Computed values

| Crystal | Symmetry | System | Theory | Electron affinity [eV] |
|---|---|---|---|---|
| inverse spinel nickel aluminate | P4_122 | (100) facet, top layer half a plane of Ni2O4, then NiAl3O4, from the bulk band edges | r2SCAN+U | 2.00 |
| triclinic C7H12Li2O11S | P-1 | (1-10) facet, top layer O, then H, from the bulk band edges | r2SCAN+rVV10 | 3.07 |
| Ag2MgGeS4 | I-4 | (112) surface, ending in S over 2 S, from the bulk band edges | r2SCAN meta-GGA | 4.80 |
| triclinic CuIrF6 | P-1 | (010) facet, top layer F, then 2 F, from the bulk band edges | HSE06 hybrid DFT | 6.85 |
| BiSb3Te6 | Cm | (100) surface, ending in 2 Te over Sb, from the bulk band edges | r2SCAN+rVV10 | 4.42 |
| rhombohedral BiAlF6 | R-3 | (01-12) facet, top layer F, then 2 F, from the bulk band edges | HSE06 hybrid DFT | 2.52 |
| triclinic BaCa(O2)2 | P-1 | (001) facet, top layer half a plane of O, then CaO2, from the bulk band edges | HSE06 hybrid DFT | 0.71 |
| orthorhombic BaSnS3 | Pnma | (112) facet, top layer 2 S, then 2 S and Sn, from the bulk band edges | HSE06 hybrid DFT | 4.19 |